{"formula": "TaV₂C₂", "sg": "R3̄m, No. 166", "case": "native C interstitial (Cᵢ)", "xc": "r2SCAN", "binding energy of one added C atom [eV]": -0.05, "volume that one added C atom takes up [Å³]": 3.4, "change of the cell's net moment with one C atom added [μB]": 0.00}
{"formula": "Ir3Si2", "sg": "P-3m1", "case": "interstitial C", "xc": "r2SCAN", "binding energy of one added C atom [eV]": -3.32, "volume that one added C atom takes up [Å³]": 10.0, "change of the cell's net moment with one C atom added [μB]": 0.00}
{"formula": "corundum (Al₂O₃)", "case": "C at an interstitial site (Cᵢ)", "xc": "r2SCAN", "binding energy of one added C atom [eV]": -9.14, "volume that one added C atom takes up [Å³]": 11.9, "change of the cell's net moment with one C atom added [μB]": 0.00}
{"formula": "Fe₅Co", "sg": "Cmmm, No. 65", "case": "C at an interstitial site (Cᵢ)", "xc": "r2SCAN", "binding energy of one added C atom [eV]": -0.84, "volume that one added C atom takes up [Å³]": 7.2, "change of the cell's net moment with one C atom added [μB]": -1.64}
{"formula": "ScNi₄Ge₂", "sg": "P4₂/mnm, No. 136", "case": "C at an interstitial site (Cᵢ)", "xc": "r2SCAN", "binding energy of one added C atom [eV]": -1.68, "volume that one added C atom takes up [Å³]": 8.5, "change of the cell's net moment with one C atom added [μB]": 0.00}
{"formula": "Ti₂TaC₂", "sg": "C2/c, No. 15", "case": "native C interstitial (Cᵢ)", "xc": "r2SCAN", "binding energy of one added C atom [eV]": 2.18, "volume that one added C atom takes up [Å³]": 0.5, "change of the cell's net moment with one C atom added [μB]": 0.00}
{"formula": "MoPd₁₂", "sg": "Im3̄, No. 204", "case": "C at an interstitial site (Cᵢ)", "xc": "r2SCAN", "remark": "in a cell of 13 atoms", "binding energy of one added C atom [eV]": -0.90, "volume that one added C atom takes up [Å³]": 9.7}
{"formula": "La₃PbSn₆", "sg": "Cmmm, No. 65", "case": "C at an interstitial site (Cᵢ)", "xc": "r2SCAN", "binding energy of one added C atom [eV]": -2.38, "volume that one added C atom takes up [Å³]": 8.9, "change of the cell's net moment with one C atom added [μB]": 0.00}
{"formula": "Sc₄Bi₃Te", "sg": "Cmmm, No. 65", "case": "C at an interstitial site (Cᵢ)", "xc": "r²SCAN+rVV10", "remark": "sensitive to the k-mesh", "binding energy of one added C atom [eV]": -2.09}
{"formula": "Y₈Si₁₁", "sg": "Imm2, No. 44", "case": "C at an interstitial site (Cᵢ)", "xc": "r2SCAN", "binding energy of one added C atom [eV]": -1.38, "volume that one added C atom takes up [Å³]": 8.5, "change of the cell's net moment with one C atom added [μB]": 0.00}
{"formula": "CoAl₄", "sg": "Cmmm, No. 65", "case": "C at an interstitial site (Cᵢ)", "xc": "r2SCAN", "binding energy of one added C atom [eV]": -1.63, "volume that one added C atom takes up [Å³]": 9.9, "change of the cell's net moment with one C atom added [μB]": 0.00}
{"formula": "Ta₂Ge", "sg": "Pnma, No. 62", "case": "C at an interstitial site (Cᵢ)", "xc": "r2SCAN", "binding energy of one added C atom [eV]": -1.62, "volume that one added C atom takes up [Å³]": 8.4, "change of the cell's net moment with one C atom added [μB]": 0.00}
{"formula": "zincblende InN", "case": "C at an interstitial site (Cᵢ)", "xc": "r2SCAN", "binding energy of one added C atom [eV]": -3.62, "volume that one added C atom takes up [Å³]": 20.1, "change of the cell's net moment with one C atom added [μB]": 0.99}
{"formula": "Sc2Zr3N4", "sg": "P-3m1", "case": "interstitial C", "xc": "r2SCAN", "binding energy of one added C atom [eV]": 1.96, "volume that one added C atom takes up [Å³]": 2.1, "change of the cell's net moment with one C atom added [μB]": -2.89}
{"formula": "β-ZrSi", "case": "C at an interstitial site (Cᵢ)", "xc": "r2SCAN", "binding energy of one added C atom [eV]": -1.98, "volume that one added C atom takes up [Å³]": 7.7, "change of the cell's net moment with one C atom added [μB]": 0.00}
{"formula": "Ni₂Cu", "sg": "P3̄m1, No. 164", "case": "C at an interstitial site (Cᵢ)", "xc": "r2SCAN", "binding energy of one added C atom [eV]": -0.43, "volume that one added C atom takes up [Å³]": 6.8, "change of the cell's net moment with one C atom added [μB]": -3.19}